Calculations on the thermal ALD cycle RuOF₄ / purge / HCOOH / purge for Ru on Ru(0001) (doses: 10 Pa for 2 s then 100 Pa for 10 s, with 5 s purges) with a mean-field microkinetic model on rev-vdW-DF2 (worse than guessing on published processes) (remark: this model missed its lab check; no growth of Ru, with solid RuO2 favoured; that may be false, as this functional puts deposition too far uphill) yield a net Ru growth per cycle (200 °C) of 0.00 atoms/nm² and a net Ru growth per cycle (300 °C) of 0.00 atoms/nm².